Simulation summary

Calculations on Al_In with added F near the a-HfO₂/a-In₂O₃ interface (in the amorphous In₂O₃, 0.3 Å away from interface 1) with HSE06 hybrid DFT (remark: one site in one model; the passivant doesn't stay bonded at the defect; not checked against measurements) yield an E_bind of F (isolated-atom reference, positive = stable against loss of the atom), E_F at mid-gap of amorphous In₂O₃ of 1.89 eV and an E_bind of F (isolated-atom reference, positive = stable against loss of the atom), E_F at the amorphous In₂O₃ CBM of 2.90 eV.